DFT results

formula & symmetry & system & theory & remark & top zone-centre optical mode [cm-1] \\
\hline
NiMo & P4/mmm & under biaxial strain of +1.6% in the (001) plane & MACE-MPA-0 (machine-learned potential) & without LO-TO splitting & 189 \\